DFT results

Formula & Space group & Theory & Hyperbolic bandwidth [eV] & C* & L* colour parameter & CIELAB a* & Colour coordinate b* & Lowest plasma energy ħω_p over all polarisations [eV] \\
\hline
Er$_{5}$Hg$_{2}$Te$_{2}$ & Cmce & DFT (r2SCAN) & 0.00 & 9 & 70 & -2 & 9 & 1.26 \\
La3Al2I4 & P-3m1 & DFT (r2SCAN) & 0.30 & 14 & 55 & 10 & 9 & 0.04 \\